DFT results

- monoclinic zirconium(IV) oxide in P21/c, No. 14, aluminum-silicon pair (Al_Zr–Si_Zr), charge 0, spin 1/2, about C1 symmetry, nucleus: Zr with 7 O at 2.07 to 2.22 Å, 2.22 Å from the atom with the most spin: r2SCAN on HSE06 geometries (remark: a lower, rearranged state exists) quadrupolar coupling constant of ⁹¹Zr -46.5 MHz, Voronoi spin population of the atom -0.011 electrons